Calculated properties

1. NiTi (Pnma), (010) slab, 4.1 Å thin film: mBEEF WF 4.3 eV
2. Cs2SrMnBr6 (P-3m1), (10-10) slab, 6.7 Å thin film: r2SCAN+rVV10 valence band maximum below the vacuum level 5.4 eV
3. κ-Zr9Mo4O3, substitutional Hf impurity at the Zr site (Hf_Zr) (14-fold site), site fraction 1/18: DFT (PBEsol) near-Fermi-level density of states (DOS, window half-width ≈ 0.4 eV) 0.690 states/eV per atom
4. RhSbS3, substitutional Ni impurity at the Rh site (Ni_Rh) in a sheet, site fraction 1/8: DFT-LDA (remark: doubtful: it includes the strain energy of another functional's geometry) ΔE_sub 0.9 eV